First-principles data

Crystal, System, Functional, Remark, Result
"hydroxylated monoclinic ZrO2(-111), with 4.5 bridging OH per nm², carrying the product of O-H* + Ru(EtCp)2 → O-Ru(EtCp)* + EtCpH", "reaction Ru(EtCp)* + H2 → RuH* + EtCpH, 1.33 nm² of surface per supercell", r²SCAN+rVV10, the precursor's own reaction is doubtful, ΔZPE‡ relative to the separated reactants 0.18 eV
hydroxylated m-HfO₂(1̄11) with 2.3 terminal and 2.3 bridging OH groups per nm², "reaction O-H* + HfCl4 → O-HfCl3* + HCl (first ligand exchange), slab model with a 1.31 nm² lateral cell", r²SCAN+rVV10, -, ZPE(TS) − ZPE(separated reactants) -0.07 eV; zero-point vibrational energy (ZPVE) correction to the reaction energy between separated reactants and separated products -0.11 eV
hydrogenated amorphous silicon carbonitride (SiCN:H) with 39% H (modelled as Si36N22C28H54), "reaction Si-N + HF → Si-F + H-N of one molecule with one Si-N bond, at one 1.77 Å bond picked as typical, with the attacked Si bonded to 1 N and 3 C, and the leaving N to 3 Si at angles of 113° and 119° to the bond", r²SCAN+rVV10, the glass is a bond-switching model; the highest of 2 saddles, ZPE(TS) − ZPE(free gas) − ZPE(empty glass) 0.04 eV
amorphous SiBCN with 8% H (modelled as Si28B24N54C8H10), "reaction Si-C + NH3 → Si-NH2 + H-C of one molecule with one Si-C bond, at one 1.77 Å bond picked for a low transition state and for a low product, with the attacked Si bonded to 2 N and 1 C, and the leaving C to 1 B and 2 Si at angles of 110° and 117° to the bond", r²SCAN+rVV10, the glass is a bond-switching model; this glass's gap and easiest reactions may be those of defects; the attacked bond doesn't fully break, ZPE(TS) − ZPE(free gas) − ZPE(empty glass) -0.02 eV